tetragonal Y₂Ge₃N₄ (P4̄2₁m)
functional: HSE06
energy of formation: -0.68 eV/atom

tetragonal Zr₃Ti₂Fe₂Pd₄Sn₅ (P4₂/nmc)
functional: PBEsol
bulk modulus: 137 GPa

monoclinic V₂Pd₃Au (Cm), double counting: fixed, bands: r2scan, kelvin: 600
functional: r2SCAN+DMFT at 600 K with a fixed double counting, paramagnetic
paramagnet's gap by DMFT: 0.0 eV
paramagnet's largest lasting local moment along one axis by DMFT: 0.67 μB
largest instantaneous local moment along one axis by DMFT: 2.11 μB

FeSc3O6 (Ia-3)
functional: r2SCAN+U
largest atomic moment: 4.05 μB
magnetisation: 0.00 T
lead of parallel spins over the best other order: -4 meV per magnetic atom

monoclinic Ca₃MoO₅ (Cc)
functional: r2SCAN
remark: the magnetic order is undecided
net moment: 0.22 μB/atom

triclinic Pb₉Ti₅O₂₈ (P1̄)
functional: HSE06 with spin-orbit coupling
computed band gap: 2.33 eV

trigonal Y₂Mg₂O₅ (P3̄m1)
functional: r2SCAN
computed band gap: 4.33 eV

monoclinic LiLa₄ScTiO₁₀(001) (P2₁)
functional: r2SCAN
ionization energy: 4.62 eV

orthorhombic Cu₂FeF₆ (P2₁2₁2)
functional: r2SCAN+U
net moment: 0.00 μB/atom

hexagonal Ca₃Mo₉P₄ (P6₃/mmc)
functional: r2SCAN
computed band gap: 0.00 eV

orthorhombic GdNbSiN₄ (Pnma)
functional: r2SCAN
remark: the magnetic order is undecided
largest atomic moment: 6.86 μB
magnetisation: 0.00 T
lead of parallel spins over the best other order: -1 meV per magnetic atom

MnF3 (Pm-3m)
functional: r2SCAN+U
net moment: 1.00 μB/atom

tetragonal La₂Mo₂N₅ (P4/mmm)
functional: r2SCAN
energy of formation: -1.15 eV/atom

orthorhombic Sc₂Ga₃N₅ (Pmn2₁)
functional: r2SCAN
computed band gap: 1.59 eV

tetragonal BiGaO₃ (I4/m)
functional: optB86b-vdW
density: 7.96 g/cm³
energy above competing phases: 36 meV/atom

NbRu6Ga5 (Cmmm)
functional: r2SCAN
net moment: 0.00 μB/atom